{"compound": "C54 TiSi2", "space_group": "Fddd", "system": "with a the shortest axis and c the longest", "method": "RPBE", "remark": "not checked against measurements", "product of bulk resistivity and electron mean free path for current along a, with constant mean free path [×10⁻¹⁶ Ω m²]": 10.9, "resistivity–mean free path product for transport along b, constant-λ approximation [×10⁻¹⁶ Ω m²]": 12.3, "resistivity–mean free path product for transport along c, constant-λ approximation [×10⁻¹⁶ Ω m²]": 14.1, "directionally averaged resistivity–mean free path product, constant-λ approximation [×10⁻¹⁶ Ω m²]": 12.3}
{"compound": "La3 Pd5 Si1", "space_group": "Imma", "system": "r2SCAN-relaxed structure, a < c < b", "method": "HSE06", "product of bulk resistivity and electron mean free path for current along a, with constant mean free path [×10⁻¹⁶ Ω m²]": 24.8, "resistivity–mean free path product for transport along b, constant-λ approximation [×10⁻¹⁶ Ω m²]": 34.5, "resistivity–mean free path product for transport along c, constant-λ approximation [×10⁻¹⁶ Ω m²]": 34.9, "ρ·λ (constant-MFP model, with ρ taken as 3/Tr σ) [×10⁻¹⁶ Ω m²]": 30.6}
{"compound": "Au1 Ca1 Sn1", "space_group": "Imm2", "system": "relaxed using the r2SCAN functional, a the shortest axis and c the longest", "method": "r²SCAN with spin–orbit coupling", "product of bulk resistivity and electron mean free path for current along a, with constant mean free path [×10⁻¹⁶ Ω m²]": 34.0, "resistivity–mean free path product for transport along b, constant-λ approximation [×10⁻¹⁶ Ω m²]": 18.7, "resistivity–mean free path product for transport along c, constant-λ approximation [×10⁻¹⁶ Ω m²]": 39.0, "ρ·λ (constant-MFP model, with ρ taken as 3/Tr σ) [×10⁻¹⁶ Ω m²]": 27.6}
{"compound": "delta-NbH2", "system": "relaxed using the r2SCAN functional", "method": "HSE06", "resistivity–mean free path product, constant-λ approximation [×10⁻¹⁶ Ω m²]": 8.06}